Calculations on monoclinic Ga5AlN6 in #8 with DFT-PBEsol yield a computed band gap of 2.23 eV.
Calculations on WAsO4 in I41/a with DFT-PBEsol yield a volume of 11.1 Å³ per atom.